Computed values

According to LDA, Mo5 Ta2 Ti2 (#42) (remark: doubtful: it includes the strain energy of another functional's geometry) has a formation energy of -0.11 eV per atom.